Calculated properties

barium strontium silicide Ba₂SrSi₆ (C2/m, No. 12), (010) face, 6.0 Å film
functional: LDA
work function: 3.26 eV

ScAg₂ intermetallic (I4/mmm, No. 139), (001) face, 13.5 Å film
functional: GGA-PBE
work function: 4.40 eV

nickel oxide(101) (P4₂/mmc, No. 131), 12.1 Å film
functional: r²SCAN
work function: 5.03 eV
observed: NiO (Fm-3m): work function 6.3 eV (photoemission spectroscopy)

L12 AuAg3 (Pm-3m), (111) surface, 9.4 Å film
functional: PBEsol+D3(BJ)
work function: 4.71 eV